{"compound": "Mg2SiTe4", "space_group": "I-42m", "method": "vdW-DF", "elastic constant C44 [GPa]": 17.77, "maximum phonon frequency at Γ (simulation cell) [1/cm]": 331.2, "Hill-averaged Poisson ratio": 0.302, "longitudinal sound speed in the polycrystalline material [km/s]": 3.198, "speed of sound (shear waves, polycrystal) [km/s]": 1.703, "Debye characteristic temperature from elastic data [K]": 170.4}